| Formula | Case | Functional | Remark | Result |
|---|---|---|---|---|
| reaction between surface-bound AlCl and H that leaves Al and HCl adsorbed on the (0001) plane of ruthenium | - | r2SCAN+rVV10//rev-vdW-DF2 | the same calculation in rev-vdW-DF2 missed its lab check; no saddle was found on the path | activation energy along the proposed path, from separately adsorbed reactants 2.41 eV |
| [MoOF2(OH)(H2O)2]⁰(aq) | octahedral, spin multiplicity 2 | ωB97M-V/SMD//B3LYP-D4 with 12 explicit outer waters | - | Σq_IAO(outer H2O) 0.23 e |
| bond scission of adsorbed COOH that gives COH* and O* on molybdenum (321) | - | harmonic transition-state theory on optB88-vdW//rev-vdW-DF2 | the same calculation in rev-vdW-DF2 missed its lab check on barriers | base-10 logarithm of the forward reaction rate constant in s⁻¹ at 200 °C 6.8; base-10 logarithm of the forward reaction rate constant in s⁻¹ at 300 °C 7.8; base-10 logarithm of the forward reaction rate constant in s⁻¹ at 400 °C 8.5; log10 of the reverse rate coefficient in s⁻¹ per surface site at 300 °C, for unit coverages of the reacting species -3.1 |
| fluorinated monoclinic ZrO2(-111), with 18.0 F per nm² | etch step *ZrF4 + *O + HF(g) + HF(g) → *ZrF4-F + *O-H + HF(g) (HF splitting its H-F bond over ZrF4 and O, with a second HF as the proton's relay), at a site with one Zr that starts bonded to O at 1.97, O at 1.99, O at 2.24, F at 2.02, F at 2.07, F at 2.16 and F at 2.36 Å, 1.33 nm² cell | rev-vdW-DF2//r2SCAN+rVV10 | not checked against measurements; the surface is metastable, as it has a lower form | intrinsic activation barrier (referenced to the adsorbed reactants) 1.20 eV; E_TS (relative to separated reactants) 0.10 eV; reverse activation barrier with respect to the adsorbed final state 0.01 eV; overall energy barrier (largest increase from any state to a subsequent one, including desorption) 1.66 eV |